Computed values

- pristine W(110), reaction MoCl5 → MoCl4* + Cl* at a full inhibitor layer of aniline (bound by aniline → C6H6N* + ½ H2; 2.0 per nm²), surface cell area 1.48 nm²: optB88-vdW//r2SCAN+rVV10 (remark: not checked against measurements; an unconfirmed saddle; its electronic state is in doubt; other bonds change too) transition-state energy relative to the separated reactants -4.51 eV, shift of the transition-state energy by the inhibitor, inhibited less uninhibited surface, each at its best site 1.48 eV
- methylated amorphous SiO2 with 2.8 Si-CH3/nm² and 1.4 OH/nm² (model of SiOCH), reaction O-H* + AlEt3 → O-AlEt2* + C2H6 (AlEt3 = triethylaluminium) at a full inhibitor layer of (dimethylamino)trimethylsilane (bound by SiMe3(NMe2) + H* → SiC3H9* + C2H7N; 0.7 per nm²), surface cell area 1.45 nm²: HSE06-D3(BJ)//r2SCAN+rVV10 (remark: not checked against measurements; one patch of a glass that a learned potential made; the slab may have a lower form) transition-state energy relative to the separated reactants 0.49 eV, activation barrier relative to the adsorbed state 1.31 eV, shift of the transition-state energy by the inhibitor, inhibited less uninhibited surface, each at its best site 1.32 eV, energy of the adsorbed products relative to the separated reactants -1.73 eV, energy of the separated products relative to the separated reactants -1.36 eV
- amorphous Si3N4 with 4.3 NH2 and 4.3 NH per 100 Å² of surface, reaction [C4H10O3Si]H* + RuO4 → [C4H10O3Si]ORuO2(OH)* at a full inhibitor layer of butyltrihydroxysilane (bound by Si(nBu)(OH)3 + NH2* → SiC4H11O3* + NH3; 3.4 per nm²), less one molecule per cell,, surface cell area 1.16 nm²: optB88-vdW//r2SCAN+rVV10 (remark: not checked against measurements; its edge-sharing tetrahedra may be unusually reactive; one patch of a glass that a learned potential made; the reference layer relaxed to a lower form; the slab has a lower form) transition-state energy relative to the separated reactants 0.42 eV, activation barrier relative to the adsorbed state 1.37 eV, energy of the adsorbed products relative to the separated reactants -0.93 eV
- pristine Ru(0001), reaction Ru(PhEt)(Et-chd) → Ru(PhEt)* + Et-chd* (Ru(PhEt)(Et-chd) = (1-ethyl-1,4-cyclohexadiene)(ethylbenzene)ruthenium) at a full inhibitor layer of 3-hexyne (bound by hexyne → C6H9* + ½ H2; 3.2 per nm²), surface cell area 1.57 nm²: rev-vdW-DF2//r2SCAN+rVV10 (remark: not checked against measurements; a structure isn't fully relaxed; from a constrained structure, not a true saddle; its electronic state is in doubt; the inhibitors move aside, over an unknown barrier) transition-state energy relative to the separated reactants 7.57 eV, activation barrier relative to the adsorbed state 8.24 eV, shift of the transition-state energy by the inhibitor, inhibited less uninhibited surface, each at its best site 9.23 eV
- noncrystalline Al2O3 having OH at an areal density of 7.2 per nm², plus the surface species produced by O-H* + Ru(PhEt)(Et-chd) → O-Ru(PhEt)(Et-chd·H)*, reaction Ru(PhEt)(Et-chd·H)* + H2 → RuH(PhEt)(Et-chd·H)* + H* (with that H on an atom that held the fragment), surface cell area 1.11 nm²: HSE06-D3(BJ)//r2SCAN+rVV10 (remark: not checked against measurements; a lower path may exist; one patch of a glass that a learned potential made; the reference surface relaxed to a lower form; the slab has a lower form; the surface rearranged as it relaxed) transition-state energy relative to the separated reactants 0.67 eV
- amorphous HfO2 surface with an OH density of 6.7 nm⁻², reaction BCl3 → BCl2* + Cl*, surface cell area 1.19 nm²: r2SCAN+rVV10 (remark: this method missed its lab check on barriers; one patch of a glass that a learned potential made; other bonds change too) transition-state energy relative to the separated reactants -2.13 eV